First-principles data

* Ca₃In₃S₃ICl₂ in Cm, #8: HSE06 (remark: doubtful: it includes the strain energy of another functional's geometry) energy of mixing from CaInSCl and CaInSI in the R3m structure -0.300 meV/atom
* Ca₃In₃S₃I₂Cl in Cm, #8: HSE06 (remark: doubtful: it includes the strain energy of another functional's geometry) energy of mixing from CaInSCl and CaInSI in the R3m structure -0.400 meV/atom